First-principles data

With r2SCAN meta-GGA, we obtain for ordered Ge₀.₅Si₁.₅CN₄ in Pm, No. 6 (remark: doubtful: the cell and its end members may not have kept one structure) a formation energy referenced to the Pm phases of Ge₃Si₃N₈ and C₃Si₃N₈ of -34.73 meV per atom.